compound	space group	system	theory	remark	formation energy [eV]
Ca2Pt3PdGe4	No. 115	neutral Pd antisite on the Pt site (4-fold site), 30-atom supercell, referenced to the pure elements	r2SCAN-L	doubtful: it includes the strain energy of another functional's geometry	0.24
Cu2InAlO4	Pmma	neutral Cu-on-In antisite, 32-atom cell, from the pure elements	r2SCAN	-	2.52
NbW3S7Se	Cm	neutral S vacancy (site 6 of 7), 24-atom cell, from the pure elements	HSE06+D3(BJ)	doubtful: it includes the strain energy of another functional's geometry	3.55
HfZrNb2Sn2	I4mm	neutral Hf vacancy, 30-atom cell, from the pure elements	HSE06	doubtful: it includes the strain energy of another functional's geometry	3.22
Sc3Hf5N8	No. 166	neutral Hf antisite on the Sc site, 32-atom supercell, referenced to the pure elements	HSE06	doubtful: it includes the strain energy of another functional's geometry	0.91
NbW2MoS8	No. 25	neutral S vacancy (site 3 of 4), 24-atom supercell, referenced to the pure elements	rev-vdW-DF2	-	2.89
LaZrNO2	Pnma	neutral O vacancy, 40-atom cell, from the pure elements	BEEF-vdW	doubtful: it includes the strain energy of another functional's geometry	6.40
Mg2SeI2	-	neutral Mg vacancy in a sheet, 35-atom cell, from the pure elements	SevenNet-0 (machine-learned potential)	-	3.41
AuAg7	No. 225	neutral O in an interstitial position, 32-atom supercell, Au-rich conditions	HSE06	doubtful: it includes the strain energy of another functional's geometry	1.40
Cd2STe	No. 156	neutral Te self-interstitial, 36-atom supercell, referenced to the pure elements	MS2	doubtful: it includes the strain energy of another functional's geometry	1.24
Ga4AlAs5	No. 119	neutral As vacancy (site 1 of 3), 50-atom supercell, referenced to the pure elements	r2SCAN+D3(BJ)	doubtful: it includes the strain energy of another functional's geometry	4.29
AlF3	Pm-3m	neutral He interstitial, 64-atom cell, Al-rich	PET-OMAD-S (machine-learned potential)	-	0.26
BeHg6Te7	No. 146	neutral Te vacancy (site 1 of 3), 28-atom supercell, referenced to the pure elements	r2SCAN	doubtful: it includes the strain energy of another functional's geometry	1.15
Co3Pt2Cu3	No. 47	neutral Pt vacancy (next to 4 Co and 8 Cu), 32-atom supercell, referenced to the pure elements	GAM	doubtful: it includes the strain energy of another functional's geometry	2.20
Ca2Rh4InSb3	P-4m2	neutral Rh vacancy (site 2 of 3), 30-atom cell, from the pure elements	PBEsol	-	1.11
Zr2Ti3CrN6	No. 38	neutral Ti vacancy (site 3 of 3), 24-atom supercell, referenced to the pure elements	HSE06	doubtful: it includes the strain energy of another functional's geometry	2.89
Hf2NbC3	No. 164	neutral Hf vacancy, 24-atom supercell, referenced to the pure elements	LAK	doubtful: it includes the strain energy of another functional's geometry	7.83
Ca3Ir2Ga	No. 167	neutral Ir self-interstitial, 24-atom supercell, referenced to the pure elements	PBEsol	-	-0.07
stillwellite-type PbBPO5	-	neutral Li in an interstitial position, 24-atom supercell, referenced to the pure elements	PBEsol	-	0.59
Ag3In7Sn2	No. 156	neutral In antisite on the Sn site (next to 3 Ag, 3 In and 6 Sn), 36-atom supercell, referenced to the pure elements	r2SCAN	doubtful: it includes the strain energy of another functional's geometry	-0.16
FrRb2Ag3Sb2	R-3m	neutral Ar interstitial, 32-atom cell, from the pure elements	r2SCAN+D4	-	2.09
SrAl6HfO12	No. 5	neutral O vacancy (site 2 of 6), 40-atom supercell, referenced to the pure elements	r2SCAN	-	6.49
Ru3CoNi2Al6	I4/mmm	neutral Ru-on-Al antisite (8-fold site), 24-atom cell, from the pure elements	r2SCAN	-	2.83
ferroelectric RbH2PO4	No. 43	neutral H vacancy, 32-atom supercell, referenced to the pure elements	PBEsol	-	3.22
Pt5PbSi	No. 123	neutral Pb self-interstitial, 28-atom supercell, referenced to the pure elements	PET-MAD-S 1.6 (machine-learned potential)	-	3.22
FeCo2	No. 123	neutral Co vacancy (next to 4 Co and 4 Fe), 24-atom supercell, Co-rich conditions	PET-OMat-S (machine-learned potential)	-	1.25
Mg4Pd3Au	R-3m	neutral Pd-on-Au antisite, 32-atom cell, from the pure elements	r2SCAN	-	-0.23
Cd2Hg2SeTe3	Amm2	neutral Se-on-Hg antisite, 32-atom cell, from the pure elements	PBEsol	-	1.40
Hf2Nb2CN3	No. 123	neutral Hf antisite on the Nb site, 32-atom supercell, referenced to the pure elements	r2SCAN+SOC	doubtful: it includes the strain energy of another functional's geometry	-1.51
Ti2Ru2NiAl	No. 156	neutral Ru vacancy (next to 2 Al, 3 Ni, 3 Ru and 6 Ti), 36-atom supercell, referenced to the pure elements	SevenNet-l3i5 (machine-learned potential)	-	2.24
Ti3CuZn2	P4/mmm	neutral H interstitial, 24-atom cell, from the pure elements	r2SCAN	-	-0.50
In3Ga2As2Sb3	No. 44	neutral Ga vacancy (site 1 of 2), 30-atom supercell, referenced to the pure elements	MACE-MPA-0 (machine-learned potential)	-	1.64